At the GGA-PBEsol level, the band of the symmetric Ru-O stretch of O bonded to two Ru (one mode per cell) at the reacting site after the step RuO4 → RuO3* + O* on clean Ru(0001) (slab model with a cell area of 1.0 nm²) (remark: not checked against measurements; the product may have lower forms) shows a per-cell infrared absorption intensity for light polarized normal to the surface of 4.5 km/mol.

At the rev-vdW-DF2 level, the band of the antisymmetric N-C stretch of CH3 bonded to N (3 modes per cell) at the reacting site after the step Mg-O-H* + Hf(NMe2)4 → Mg-O-Hf(NMe2)3* + HNMe2 (earlier: MgCp2 binds at O-H and loses Cp as CpH, then H2O replaces the grafted group's Cp with OH, releasing CpH) on low-cristobalite SiO₂(101) (single-silanol coverage: 4.9 nm⁻²) (slab model with a cell area of 1.6 nm²) (remark: not checked against measurements; the product may have lower forms) shows a per-cell infrared absorption intensity for light polarized normal to the surface of 41 km/mol.

According to GGA-PBEsol, the band of the Hf-F stretch of F bonded to Hf and Mo (mixed with the Mo-F stretch of F bonded to Hf and Mo; the 2nd highest in wavenumber of 3 such; one mode per cell) at the reacting site after the step MoF6 → MoF5* + F* on m-HfO₂(1̄11) surface without adsorbates (slab model with a cell area of 1.3 nm²) (remark: not checked against measurements; other bonds also changed, which the equation doesn't show; the product may have lower forms) has a per-cell infrared absorption intensity for light polarized normal to the surface of 10 km/mol.

At the GGA-PBEsol level, the band of the Al-O stretch of O bonded to three Al and Hf (mixed with the Hf-O stretch of O bonded to Al and Hf; symmetric Hf-O stretch of O bonded to three Al and Hf; one mode per cell) at the reacting site after the step HfCl3* → HfCl2* + Cl* (earlier: HfCl4 dissociates at its bond to Cl) on adsorbate-free α-Al₂O₃(0001) (slab model with a cell area of 1.4 nm²) (remark: not checked against measurements; other bonds also changed, which the equation doesn't show; the product may have lower forms; rough, from few k-points) shows a per-cell infrared absorption intensity summed over x and y in the surface plane of 34 km/mol.

At the r2SCAN+rVV10 level, the band of the skeletal bend at C bonded to O and Ru (mixed with the skeletal bend at Ru bonded to six C and N; 2 modes per cell) at the reacting site after the step Ru(dmbd)(CO)3 → Ru(dmbd)(CO)2* + CO (dmbd = 2,3-dimethylbutadiene) on β-Si3N4(0001) with 6.0 NH2 and 6.0 NH per nm² (1.5 nm² cell) (remark: not checked against measurements; the product may have lower forms; less sure, as it couples to atoms that were held) shows a per-cell infrared absorption intensity for light polarized normal to the surface of 0.3 km/mol.

At the GGA-PBEsol level, the band of the C-C stretch of CH bonded to two C and Ir (mixed with the skeletal bend at Ir bonded to two C and 9 Ir; the 3rd highest in wavenumber of 3 such; one mode per cell) at the reacting site after the step RuCp2 → Ru(C5H5)* + C5H5* on clean Ir(111) (slab model with a cell area of 1.0 nm²) (remark: not checked against measurements; the product may have lower forms) shows a per-cell infrared absorption intensity for light polarized normal to the surface of 0.9 km/mol.

At the GGA-PBEsol level, the band of the bend of OH bonded to Ga and In (the 2nd highest in wavenumber of 3 such; one mode per cell) at the reacting site after the step O-H* + O-SiH2(NEt2)* → (O)2SiH2* + HNEt2 (earlier: SiH2(NEt2)2 binds at O-H and loses NEt2 as HNEt2) on amorphous InGaZnO₄ surface model (OH coverage = 6.9 nm⁻²) (slab model with a cell area of 1.2 nm²) (remark: not checked against measurements; one small patch, and a learned potential made the glass; the product may have lower forms) shows a per-cell infrared absorption intensity for light polarized normal to the surface of 61 km/mol.

According to GGA-PBEsol, the band of the symmetric stretch of H bonded to Ge and Si (one mode per cell) at the reacting site after the step Ge2H6(g) → Ge2H5* + H* (at the two atoms of one dimer (bare Ge and bare Ge)) on clean 2×1-reconstructed Si(001) surface (slab model with a cell area of 2.4 nm²) (remark: not checked against measurements; the product may have lower forms; rough, from few k-points) has a per-cell infrared absorption intensity summed over x and y in the surface plane of 53 km/mol.

According to rev-vdW-DF2, the band of the bend of NH bonded to three Mo (2 modes per cell) at the reacting site after the step NH2* → NH* + H* (earlier: NH2 is adsorbed alone) on clean Mo(110) (slab model with a cell area of 1.1 nm²) (remark: not checked against measurements; the product may have lower forms) has a per-cell infrared absorption intensity for light polarized normal to the surface of 0.3 km/mol.

At the GGA-PBEsol level, the band of the bend of NH bonded to three Al (the highest in wavenumber of 4 such; one mode per cell) at the reacting site before the step N-H* + N-Hf(NH2)3* → (N)2Hf(NH2)2* + NH3 (earlier: HfCl4 binds at N-H and loses Cl as HCl, then NH3 replaces the grafted group's Cl with NH2, releasing HCl (three times)) on (NH₂ + H)/AlN(101̄0) at full coverage (one NH₂ atop each surface Al, one H atop each surface N) (slab model with a cell area of 0.9 nm²) (remark: not checked against measurements; another conformer than in r2SCAN+rVV10; rough, from few k-points) shows a per-cell infrared absorption intensity summed over x and y in the surface plane of 48 km/mol.

At the GGA-PBEsol level, the band of the antisymmetric C-H stretch of CH3 bonded to Si (6 modes per cell) at the reacting site after the step N-H* + SiMe3(NMe2) → N-SiMe3* + HNMe2 on (NH₂ + H)/GaN(101̄0) at full coverage (one NH₂ atop each surface Ga, one H atop each surface N) (slab model with a cell area of 1.0 nm²) (remark: not checked against measurements; another conformer than in r2SCAN+rVV10; the product may have lower forms) shows a per-cell infrared absorption intensity for light polarized normal to the surface of 15 km/mol.

At the r2SCAN+rVV10 level, the band of the symmetric C-H stretch of CH3 bonded to Si (3 modes per cell) at the reacting site after the step SiMe3(NMe2) → SiMe3* + NMe2* on clean Cu(100) (slab model with a cell area of 1.0 nm²) (remark: not checked against measurements; the product may have lower forms) shows a per-cell infrared absorption intensity for light polarized normal to the surface of 21 km/mol.

According to r2SCAN+rVV10, the band of the Hf-O stretch of O bonded to Hf and three La (mixed with the La-O stretch of O bonded to Hf and three La; one mode per cell) at the reacting site before the step O-H* + O-HfCl3* → (O)2HfCl2* + HCl (earlier: HfCl4 binds at O-H and loses Cl as HCl) on (0001)-oriented hexagonal La₂O₃ with a hydroxylated surface (OH coverage: 10.0 nm⁻²) (slab model with a cell area of 1.2 nm²) (remark: not checked against measurements; one of several forms of this termination) has a per-cell infrared absorption intensity for light polarized normal to the surface of 88 km/mol.